DFT results

Within M05, calcium dibromide (CaBr<sub>2</sub>) (R-3m, rhombohedral) is found to have a computed electronic band gap of 6.90 eV. Within HSE06 hybrid DFT, quartz (silicon dioxide) (P3<sub>2</sub>21, trigonal) (under biaxial strain of -2% in the (0001) plane) is found to have a computed electronic band gap of 7.94 eV. Experimentally, unstrained SiO2 (α-quartz, P3121) has a band gap of 8.9 eV.